optB88-vdW//rev-vdW-DF2 gives the reaction SiF2CH3* → CH3* + SiF2* on Mo/Si-terminated tetragonal MoSi2(110) (remark: not checked against measurements) a reaction energy with each species adsorbed separately of 0.55 eV.
PBEsol on HSE06 geometries gives a pair made of S incorporated on the O sublattice and Sr incorporated on the Hf sublattice in monoclinic hafnium(IV) oxide (charge -1, spin 1/2, on the O site with 3 Hf at a mean 2.08 Å, about C1 symmetry, nucleus: Sr with 6 O at 2.27 to 2.47 Å and 1 S at 2.92 Å, part of the defect, 2.92 Å from the atom with the most spin) (remark: this charge is never the stable one; the isotropic part lacks core polarization) a ⁸⁷Sr Fermi contact constant a of -3.73 MHz and a b(⁸⁷Sr) (hyperfine convention A∥ = a + 2b) of -2.06 MHz.
r²SCAN+rVV10//rev-vdW-DF2 gives SiH3Cl adsorbed on the Si-terminated (011) surface of MnP-type RhSi (axes b < a < c) with 12.6 Si per nm² adsorbed beforehand (supercell area of 1.58 nm²) (remark: the same calculation in rev-vdW-DF2 missed its lab check on clean surfaces; an adsorbed state may be short-lived; the search may have missed a lower arrangement of the layer; the clean surface was searched harder than the layer; it binds differently on the clean surface) a weakening of adsorption relative to the clean surface (positive if weaker) of 0.33 eV.
DFT-r2SCAN gives a free-standing 2.34 nm thick (001) film of TaAs in I41md (16 atomic layers, unlike faces with the top one Ta-terminated, 300 K, current along the less conductive in-plane <100> axis) (remark: not checked against measurements; a lower magnetic state may have been missed; the relaxation wasn't fully converged; magnetic here, unlike the bulk, perhaps spuriously) a ballistic Landauer conductance per width of 6.06 G₀/nm, a conductance per unit cross-section in the ballistic limit of 0.200 ×10¹⁵ S/m², a ballistic G/A as a fraction of the bulk value of 4.91, a σ/σ_bulk in the constant relaxation time approximation with τ = τ_bulk of 3.49 and a percentage of ballistic conductance carried by majority-spin electrons of 46 %.
r²SCAN+rVV10 predicts that the etch step *Zn + *OH + HBr(g) → *Zn-Br + H2O(g) (HBr turning OH into H2O; once the site has reacted with 1 HBr) on bare wurtzite ZnO(10-10) (1.34 nm² cell) (remark: not checked against measurements) has a ΔE_rxn with reactants and products at infinite separation of -0.35 eV.
DFT-r2SCAN gives vacancy-mediated Zr diffusion in V2N (divanadium nitride) in P-31m (replacing vanadium, with a vanadium-site vacancy as its partner) a Q_Bader(Zr), lowest-energy state of 1.40 e, a Zr magnetic moment in the lowest-energy configuration of 0 μ_B, a defect-induced volume change upon relaxation, lowest-energy state of 4.9 Å³ and a shortest Zr-N distance in the lowest-energy state of 2.08 angstrom.
optB88-vdW//rev-vdW-DF2 gives the reaction Mo((CH3)3CN)2(N(CH3)2)2* → Mo(CH3C(CH2)(CH3)N)((CH3)3CN)(N(CH3)2)2* + H* on Mo(110) precovered with 2.3 (CH3)3CN per nm² (supercell area of 1.75 nm²) (remark: the same calculation in rev-vdW-DF2 missed its lab check on clean surfaces' barriers) an activation energy (E_a) relative to the adsorbed reactant state of 0.87 eV.
ωB97X-D3(BJ) gives the transition state of the gas-phase ligand exchange Co(CH2CHCH2)(CO)3 + BCl3 → CoCl(CO)3 + BCl2CH2CHCH2 (singlet path, step 1 of 2) an imaginary frequency ν‡ (absolute value) of 117 cm⁻¹ and a Σq_Hirshfeld (atoms of reactant 1) of 0.53 e.
r²SCAN+rVV10 gives Si2Cl6 over fluorinated c-Y2O3(111) (bixbyite, 3.1 F_br per nm²) (non-dissociative adsorption, θ = 0.52 nm⁻²) (remark: at best metastable, as a reacted form is lower in r2SCAN+rVV10) a q_ads (Bader, net) of -0.04 e and a vacuum level shift upon adsorption of 0.76 eV.
r²SCAN+rVV10 predicts that a shorted capacitor of polar (Pca21) Hf0.5Zr0.5O2 (001) on Ti-ended TiN(111) and under Au(111) (8 cation planes thick, ordered alloy, rock-salt TiN and fcc Au strained to fit the film, abrupt single-domain model, polarization counted from cubic fluorite, at the bottom electrode) (remark: this method missed its lab check; an electrode reconstructed; includes any change in the interface's bonding) has a change in the interfacial barrier E_C − E_F on ferroelectric switching (P away from minus toward the electrode) of 0.88 eV and an effective screening length of the metal–ferroelectric interface of 0.071 angstrom.
r²SCAN+rVV10 gives the band of the Si-O stretch of O bonded to Mo and Si (mixed with the Mo-O stretch of O bonded to Mo and Si; rock of CH3 bonded to C; one mode per cell) at the reacting site after the step O-MoCl4* + AlEt3 → O-MoEtCl3* + AlEt2Cl (earlier: MoCl5 binds at O-H and loses Cl as HCl) on α-cristobalite SiO2(101) with 4.9 single silanols per nm² (1.6 nm² cell) (remark: the product may have lower forms) an average interatomic distance in the bonds that stretch of 1.662 angstrom, a Cartesian IFC between the bonded atoms in the bond direction of 16.3 eV/Å² and a band composition (share of the assigned motion) of 28 %.
DFT-HSE06 predicts that Ga_As near the Al2O3/In0.5Ga0.5As(001) heterointerface on the cation-terminated face (In0.5Ga0.5As side of interface 2 between the lower cation-terminated In0.5Ga0.5As(001) surface and Al2O3, depth 0.7 Å, site bonded to 2 Ga and 2 In) (remark: one site in one model; one charge is only metastable; includes a wider rearrangement of the stack; the defect moves or rebonds away from this site; not converged with the cell's size; this method missed its lab check) has a thermodynamic charge-state transition energy (+2/+1) from the valence band top of In0.5Ga0.5As of 0.64 eV, a (+2/+1) charge transition level below the CBM of In0.5Ga0.5As of -0.12 eV, a thermodynamic charge-state transition energy (+2/+1) measured from the valence band top of amorphous Al2O3 of 2.57 eV and a (+2/+1) charge transition level below the CBM of amorphous Al2O3 of 2.87 eV.
RPBE at r²SCAN's lattice gives the O self-interstitial in rock-salt magnesium monoxide (charge +1, C2h symmetry, local vibrational mode: the only one, mainly a stretch of O-O) (remark: its lab check passed, but had no case like this) a harmonic wavenumber ν̃ of 1077 cm⁻¹.
DD-PBE0 on HSE06 geometries gives a pair made of Ta incorporated on the Zr sublattice and Y incorporated on the Zr sublattice in monoclinic zirconium(IV) oxide in P2_1/c (charge -1, spin 1/2, about C1 symmetry, nucleus: Zr with 7 O at 2.05 to 2.28 Å, 3.43 Å from the atom with the most spin) (remark: hardly checked against measurements for such a metal; the isotropic part is numerically unsure by about 3 MHz; the isotropic part lacks core polarization) an isotropic ⁹¹Zr HFCC of -12.3 MHz.
HISS gives N-on-O substitutional defect near the amorphous HfO2/amorphous InGa3Zn2O8 heterointerface (1.5 Å into the amorphous InGa3Zn2O8 from interface 1, at a site bonded to 2 Ga + 1 Hf, Fermi level at the VBM of amorphous InGa3Zn2O8, against N2 molecules and O2 molecules) (remark: one site in one model; includes a wider rearrangement of the stack; not converged with the cell's size; an unsure charge correction; not checked against measurements) a formation energy (q = +2) of -2.56 eV.
DFT-r2SCAN predicts that heavily doped BP (F-43m) with 1.56% substitution of B by Si ([Si] = 6.7×10²⁰ cm⁻³) (periodic dopants in charge state q = 0, undoped lattice parameters from r2SCAN, w/o SOC) (remark: the same calculation in HSE06 missed its lab check) has an optical effective mass for the same electron doping modeled by a rigid Fermi-level shift in the undoped host of 0.376 mₑ and an unscreened plasma frequency ħω_p (rigid-band model of the undoped host, same electron density) of 1.57 eV.
DFT-r2SCAN predicts that an O atom (neighbours Ga at 1.89 Å (which has 4 O), Zn at 1.93 Å (3 O), In at 2.24 Å (5 O), In at 2.32 Å (5 O); 3.08 Å from the defect) at an O vacancy with one H 6.0 Å away (charge -1; as H on metal; the missing O was bonded to 1 In and 2 Ga; the metals nearest to the vacant site are In at 2.0 Å, Zn at 2.3 Å, Ga at 2.5 Å, Ga at 3.0 Å and In at 3.1 Å) in amorphous In-Ga-Zn-O (In:Ga:Zn = 2:3:1) (remark: not checked against measurements; a learned potential made the glass; it may ionize in a larger cell; metals trap two of the electrons, and in HSE06 such forms are almost never as stable as charge +1; without the cell's charged background, about 0.2 eV higher per unit of positive charge; with the core hole its sign may differ) has an initial-state chemical shift of the O 1s binding energy from its mean in the defect-free film of 1.01 eV and a ΔE_B(O 1s, initial state) with respect to the same site in the defect-free cell of 0.84 eV.
r²SCAN ΔSCF on r²SCAN+rVV10 geometries predicts that a Cl atom (bonded to Al of the surface) of reacted SiH2Cl2 (split into ClH2Si (on Al and F) and Cl (on Al)) on AlN(0001), with three F for every four top Al atoms (coverage 1.00 per nm²) (remark: not checked against measurements; the slab has an unscreened polarization field; other products may be lower) has a Cl 2p3/2 binding energy minus that of Cl bonded to Si in gaseous SiH2Cl2 of -2.15 eV, an initial-state contribution to the Cl 2p3/2 core-level shift relative to Cl bonded to Si in gas-phase SiH2Cl2 of -0.75 eV and an electronic relaxation part of the chlorine 2p3/2 XPS shift, referenced to Cl attached to Si in SiH2Cl2 vapour of -1.40 eV.
ωB97M-V/SMD//B3LYP-D4 gives HF-mediated Si–O bond scission in the SiO2 model cluster Si(OH)2F-OSiH3 in water (with 6 extra explicit water molecules and 1 M etchant, via an associative route) (remark: this method missed its lab check) a reactant complex (RC) electronic energy relative to infinitely separated reactants of -55.1 kJ/mol, an electronic energy of the Si–F bond-forming first transition state with respect to the separated reactants of -41.1 kJ/mol, an electronic energy of intermediate 1 (adduct) referenced to the infinitely separated reactants of -68.4 kJ/mol, an electronic energy of TS2 (H transfer) relative to the separated reactants of -39.5 kJ/mol, an electronic energy ΔE of intermediate 2 (adduct) referenced to the free reactants of -39.9 kJ/mol and an electronic energy of the silicon–oxygen bond cleavage transition state (TS3) referenced to the infinitely separated reactants of -38.9 kJ/mol.
ωB97X-D3(BJ) gives gaseous Ti(CH3C(O)O)I3 an electric dipole moment of 3.86 D.
HSE06 ΔSCF on r²SCAN+rVV10 geometries gives an O atom (bonded to H and C) of intact adsorbed EtCOOH on clean Ge(100)-p(2×2) with buckled dimers (0.78 nm⁻² coverage) (remark: less sure, as electrons probably drifted into a level that the hole pulls down) a BE(O 1s) relative to E_vac of the surface prior to adsorption (single-line experimental calibration) of 538.78 eV.
DFT-r2SCAN gives diffusion of the interstitial N in bulk B20 CoSi (remark: this method missed its lab check) an E_m of 1.09 eV.
optB88-vdW//rev-vdW-DF2 predicts that the reaction Ni(dmap)2* → Ni(dmap)* + dmap* on Ni/Si-terminated NiSi(111) precovered with 10.4 O per nm² (1.54 nm² cell, dmap: 1-dimethylamino-2-propoxide) (remark: the same calculation in rev-vdW-DF2 missed its lab check on clean surfaces' barriers; the surface itself rearranges; the layer rearranges into a lower form than its reference; an adsorbed state may be short-lived; the layer has a lower arrangement that the search missed; the barrier may be far too high, as the path may not begin at the reactant's lowest pose; counts from the reactant's rearranged layer; the top may be too high, as its layer is in a higher form than the reactant's; may include a further rebuilding of the surface; a lower path may have been missed) has an activation energy (E_a) relative to the adsorbed reactant state of 1.56 eV.
r²SCAN molecular dynamics gives a primary Al recoil in AlAs (aluminium arsenide) in F-43m (4 As nearest neighbours, 144-atom supercell at 0 K, initial velocity ~3° from [-1-1-1] and 68° from the vector to one of those neighbours, aimed to miss the As atom 4.2 Å ahead by 2.1 Å) (remark: not checked against measurements) a displacement threshold T_d for residual damage of any type of 8.69 eV and a threshold displacement energy for Frenkel pair formation (not necessarily involving the struck atom) of 8.69 eV.
PBE0-D3(BJ)/SMD//B3LYP-D4 predicts that the aqueous cleavage of the Si-O bond of SiF3-OSi(OH)3 (a cluster model of SiO2) by HF (2 further explicit waters, etchant at 1 mol/L, associative path) (remark: this method missed its lab check) has a reactant-complex free energy at 25 °C, referenced to the free reactants of 16.5 kJ/mol, a first transition-state free energy with respect to infinitely separated reactants (silicon–fluorine bond formation and hydrogen transfer, 25 °C) of 33.0 kJ/mol, a Gibbs free energy of the first intermediate (adduct) relative to the separated reactants at 25 °C of 3.7 kJ/mol, a G(TS2) − G(separated reactants) for the Si–O bond-forming and H-transfer step at 25 °C of 46.9 kJ/mol, a Gibbs free energy of the second intermediate (adduct) relative to the separated reactants at 25 °C of 18.6 kJ/mol and a Gibbs energy of the third activated complex (breaking of the Si-O bond and transfer of H) minus that of the separated reactants at 25 °C of 31.3 kJ/mol.
DFT-r2SCAN predicts that an O atom (bonded to 3 In and 1 Ga at 2.00 to 2.36 Å) in amorphous In-Ga-Zn-O (In:Ga:Zn = 10:1:1) (pristine, quenched model 6) (remark: such values missed their lab check; a learned potential made the glass) has a ¹⁷O QCC (C_Q) of 1.65 MHz and a η (EFG) of 0.17.
DFT-HSE06 predicts that a Ga vacancy near the HfO2/GaAs(110) interface (in GaAs, 5.0 Å off interface 2, lower face (110) of GaAs against HfO2, bonded to 4 As) (remark: one site in one model; a metastable level; the defect moves or rebonds away from this site; this method missed its lab check) has a vertical CTL from q = +1 to q = 0 with respect to the GaAs VBM of 1.37 eV, a reorganization energy in the final charge state, q = +1 → 0 of 0.55 eV, a vertical CTL from q = 0 to q = +1 with respect to the GaAs VBM of 0.36 eV, a reorganization energy in the final charge state, q = 0 → +1 of 0.46 eV and a mass-weighted displacement ΔQ between charge states +1 and 0 of 8.1 amu^½ Å.
r²SCAN with half a core hole gives an O atom (neighbours Zn at 1.89 Å (which has 3 O), Zn at 1.98 Å (4 O), Zn at 2.13 Å (4 O), Zn at 2.15 Å (4 O); 1.61 Å from the defect) at an O vacancy (charge +2; the missing O was bonded to 4 Zn; nearest metals Zn at 1.9 Å, Zn at 1.9 Å, Zn at 2.1 Å, Zn at 2.3 Å and Zn at 3.4 Å) in amorphous In-Zn-O with In:Zn = 1:5 (remark: such values missed their lab check; a learned potential made the glass; includes a lasting rearrangement of the glass) a chemical shift of the O K absorption edge onset vs. the same atom with the defect absent of 0.15 eV and an O K-edge XAS spectral centroid relative to that of the same atom in the absence of the defect of -0.31 eV.
ωB97X-D3(BJ) gives the gas-phase ligand exchange NiCl2 + SiH3N(CH3)2 → Ni(N(CH3)2)Cl + SiH3Cl a ΔS_r(T = 298 K, P = 1 bar) of 5.5 J/(mol K) and a ΔZPE of reaction of -2.6 kJ/mol.
r²SCAN-D4//ωB97X-D3(BJ) predicts that the gas-phase ligand exchange Co(tmeda)Cl2 + SiH2I2 → Co(tmeda)ClI + SiH2ClI (tmeda: tetramethylethylenediamine) (remark: not checked against measurements) has an enthalpic barrier on the quartet potential energy surface at 298 K with respect to infinitely separated reactants of 42.7 kJ/mol.
HISS predicts that an O vacancy near the interface of HfO2/SiO2 on Si(001) (depth 3.6 Å into a-HfO2 from the second SiO2–HfO2 interface (interface 3), bonded to 3 Hf) (remark: one site in one model; a metastable level in HSE06; not converged with the cell's size; a lower structure may be missing; the same calculation in HSE06 missed its lab check) has a (+2/+1) charge transition level above the Si VBM of 0.71 eV.
harmonic transition-state theory on r²SCAN+rVV10//rev-vdW-DF2 predicts that the dissociation of SiH2I2* into SiH2I* and I* on the Si-terminated (112) surface of tetragonal WSi2 precovered with 5.6 I atoms/nm² (supercell area of 1.24 nm²) (remark: the same calculation in rev-vdW-DF2 missed its lab check on clean surfaces' barriers; the surface itself rearranges; the layer has a lower arrangement that the search missed; the layer rearranges into a higher form than its reference, and a lower one may exist; may include a further rebuilding of the surface) has a log₁₀ of the forward rate constant k_f (s⁻¹) at 200 °C of -5.7, a log₁₀ of the forward rate constant k_f (s⁻¹) at 300 °C of -2.6 and a log₁₀ of the forward rate constant k_f (s⁻¹) at 400 °C of -0.4.